Calculated properties

Compound & Symmetry & Theory & Remark & Magnetic moment per atom [μB/atom] \\
\hline
LiNbO3-type ZnGeO3 & R3c & HSE06 & - & 0.00 \\
NbAu₃Te₄ & Fmm2 & r2SCAN+rVV10 & - & 0.00 \\
Sn₂HfGa₄GeO₁₄ & P1 & HSE06 & - & 0.00 \\
ZnAgYTe₃ & R3m & r2SCAN & - & 0.00 \\
OsFeSi₄ & Cmce & r2SCAN & - & 0.00 \\
InBiSi₂Te₆ & P312 & r2SCAN+rVV10 & - & 0.00 \\
Cd₅OS₄ & I4̄m2 & r2SCAN & - & 0.00 \\
Tl₃Rh & Pnma & r2SCAN & - & 0.00 \\
AgHg2GaTe4 & Pmn21 & HSE06+D3 & - & 0.00 \\
Pd₃PbO₈ & Pm & r2SCAN & - & 0.00 \\
potassium cuprate(III) & Pmmm & r2SCAN & - & 0.00 \\
Pt₂ZnO₅ & Pmn2₁ & HSE06 & - & 0.00 \\
double perovskite HfMgLa₂O₆ & - & HSE06 & - & 0.00 \\
Na2MgCdP2 & P3m1 & r2SCAN & - & 0.00 \\
Cu₆La₁₂O₂₅ & C2 & r2SCAN+U & - & 0.00 \\
TaHoB₄ & P6/mmm & r2SCAN & 4f moments left out & 0.00 \\